Computed values

Ge7As in P-3m1 by r²SCAN+rVV10 => magnetic moment 0.00 μB per atom
Pd$_{2}$AuSe$_{6}$ in R$\bar{3}$, rhombohedral by r²SCAN+rVV10 => magnetic moment 0.00 μB per atom
LaGaC$_{6}$ in P6/mmm, hexagonal by r²SCAN+D4 => magnetic moment 0.00 μB per atom
Ra$_{4}$Nb$_{6}$O$_{13}$ in I4/mmm, tetragonal by PBEsol => magnetic moment 0.00 μB per atom
Fe$_{2}$W$_{2}$MoO$_{12}$ in P$\bar{1}$, triclinic by r²SCAN+U => magnetic moment 0.00 μB per atom
magnesium nitride in Amm2, orthorhombic by r2SCAN => magnetic moment 0.00 μB per atom
Mg15Si in P-6m2 by r2SCAN => magnetic moment 0.00 μB per atom
Pt$_{3}$GaGe$_{5}$ in Imm2, orthorhombic by r2SCAN => magnetic moment 0.00 μB per atom